At the GGA-PBEsol level, HfAlB4 [P6/mmm] (superlattice with a 1 + 1 repeat) shows a resistivity from phonons at 300 K (in the basal plane) of 10.44 μΩ cm, a resistivity from phonons at 300 K (along c) of 11.39 μΩ cm, an electron-phonon coupling constant λ of 0.367 and an electrons' mean free path at 300 K of 12.69 nm.